Computed values

Compound; Space group; System; Theory; Remark; Highest zone-center phonon frequency [cm⁻¹]
BaMgIn₂; Fm3̄m; -; PBEsol; without LO-TO splitting; 138
Cu2HgSnS4; I-42m; -; PET-OMat-S (machine-learned potential); without LO-TO splitting; 320
Sc₄AlGa₃; Cm; -; PBEsol; without LO-TO splitting; 338
CuAlSnS₄; I4̄; -; MACE-MPA-0 (machine-learned potential); without LO-TO splitting; 393
TaPtAl; Imma; -; EAM (force field); without LO-TO splitting; 414
MgZr₆Sn; P6̄m2; -; PET-OMAD-S (machine-learned potential); without LO-TO splitting; 268
Nb₅Fe; P4/mmm; -0.8% (001) biaxial strain; r2SCAN; without LO-TO splitting; 246
MnSiO₃; R3̄; +0.8% (0001) biaxial strain; r2SCAN; without LO-TO splitting; 784
Zr₃Ga₅; Pmmm; -; PBEsol; without LO-TO splitting; 247
LaZnPO; R-3m; -1.5% uniaxial strain along [11-20]; HSE03; without LO-TO splitting; 423
CaPdNiP2; I-4m2; +3.6% uniaxial strain along [001], other dimensions held; r2SCAN; without LO-TO splitting; 333
MgCu₂GeTe₄; I4̄2m; -; vdW-DF-cx; without LO-TO splitting; 268